DFT results

## Ba2Bi2Si4O13 in C2/c, monoclinic, calculated at 300 K
r2SCAN meta-GGA results
frequency below which heat is carried in 100 nm grains (50%): 45 cm-1
frequency below which heat is carried in 100 nm grains (90%): 307 cm-1

## cesium silver protactinium telluride (Cs2Ag2PaTe4) in C2/m, monoclinic, calculated at 300 K
r2SCAN+rVV10 results
frequency below which heat is carried in 100 nm grains (50%): 26 cm-1
frequency below which heat is carried in 100 nm grains (90%): 72 cm-1

## yttrium oxycyanamide in P-3m1, trigonal, calculated at 300 K
r2SCAN meta-GGA results
frequency below which heat is carried in 100 nm grains (50%): 118 cm-1
frequency below which heat is carried in 100 nm grains (90%): 210 cm-1

## yavapaiite-type BaGe(PO4)2, calculated at 300 K
r2SCAN meta-GGA results
frequency below which heat is carried in 100 nm grains (50%): 113 cm-1
frequency below which heat is carried in 100 nm grains (90%): 354 cm-1

## Zn2TeS in Cm, at 600 K
r2SCAN meta-GGA results
frequency below which heat is carried in 100 nm grains (50%): 48 cm-1
frequency below which heat is carried in 100 nm grains (90%): 97 cm-1

## MnAuO3 in P21/m, at 300 K
r2SCAN+U results
frequency below which heat is carried in 100 nm grains (50%): 90 cm-1
frequency below which heat is carried in 100 nm grains (90%): 269 cm-1

## calcium nickel palladium oxide (CaNiPd3O8) in R-3m, rhombohedral, calculated at 600 K
r2SCAN+U results
frequency below which heat is carried in 100 nm grains (50%): 97 cm-1
frequency below which heat is carried in 100 nm grains (90%): 296 cm-1

## Sr4SbNTe in Cmcm, orthorhombic, calculated at 600 K
r2SCAN+rVV10 results
frequency below which heat is carried in 100 nm grains (50%): 47 cm-1
frequency below which heat is carried in 100 nm grains (90%): 346 cm-1

## Li2PO2N in Cmc21, at 600 K
r2SCAN meta-GGA results
frequency below which heat is carried in 100 nm grains (50%): 128 cm-1
frequency below which heat is carried in 100 nm grains (90%): 409 cm-1

## gadolinium yttrium oxide (Gd3YO6) in R-3, rhombohedral, calculated at 600 K
r2SCAN meta-GGA results
frequency below which heat is carried in 100 nm grains (50%): 63 cm-1
frequency below which heat is carried in 100 nm grains (90%): 141 cm-1

## half-Heusler CePtBi, calculated at 600 K
r2SCAN+rVV10 results
frequency below which heat is carried in 100 nm grains (50%): 47 cm-1
frequency below which heat is carried in 100 nm grains (90%): 92 cm-1

## Ba2GeTe2Se2 in P21/m, monoclinic, calculated at 600 K
r2SCAN+rVV10 results
frequency below which heat is carried in 100 nm grains (50%): 28 cm-1
frequency below which heat is carried in 100 nm grains (90%): 86 cm-1

## manganese indium chromium selenide (Mn2InCr3Se8) in R-3m, rhombohedral, calculated at 600 K
r2SCAN meta-GGA results
frequency below which heat is carried in 100 nm grains (50%): 49 cm-1
frequency below which heat is carried in 100 nm grains (90%): 126 cm-1

## BaSr5O6 in C2/m, at 300 K
r2SCAN meta-GGA results
frequency below which heat is carried in 100 nm grains (50%): 70 cm-1
frequency below which heat is carried in 100 nm grains (90%): 191 cm-1

## barium chromium nitride (Ba2CrN3) in P-1, triclinic, calculated at 600 K
r2SCAN meta-GGA results
frequency below which heat is carried in 100 nm grains (50%): 52 cm-1
frequency below which heat is carried in 100 nm grains (90%): 401 cm-1

## 1T-zirconium disulfide, calculated at 300 K
r2SCAN+rVV10 results
frequency below which heat is carried in 100 nm grains (50%): 89 cm-1
frequency below which heat is carried in 100 nm grains (90%): 169 cm-1